First-principles data

trigonal Pb3P2Se6 (space group P-3), +2% strain along the [1-100] axis, no transverse cell relaxation by SCAN0 => theoretical minimum direct energy gap 2.648 eV
orthorhombic Al2Ga3AsNP3 (space group C2221), (001) in-plane biaxial strain of +1.5% by r2SCAN meta-GGA => strain energy E_s 4.101 meV/atom, average in-plane stress (tensile positive) 2.286 GPa
trigonal FeBaSbO6 (space group P312), FM ordering by SCAN => magnetic moment per atom 0.33 μ_B/atom
trigonal strontium manganese fluoride SrMnF6 (space group P312) by GGA-PBEsol => formation energy per atom -2.98 eV per atom